Computed values

- alpha-GaN, cobalt substituting for gallium, charge -1, spin 3/2, about C3v symmetry, nucleus: Ga with 4 N at 1.91 to 1.96 Å, 3.18 Å from the atom with the most spin, mean of 6 alike: hybrid DFT (HSE06) ⁶⁹Ga quadrupolar coupling constant C_Q -13.1 MHz, asymmetry of the EFG tensor 0.16, integrated spin magnetization in the atom's Voronoi volume 0.004 electrons, d-projected spin magnetization within the atom's PAW sphere 0.002 electrons
- HF + TiF3(NH2) → NH3 + TiF4 (in water), 1 molar in pure water, molecules treated as undissociated, explicit solvent omitted: ωB97M-V/SMD//B3LYP-D4 (remark: checked against only a few measurements; the continuum hydrates HF too weakly) free-energy change ΔG from reactants to products at 25 °C -78.9 kJ mol⁻¹, electronic reaction energy ΔE -84.2 kJ mol⁻¹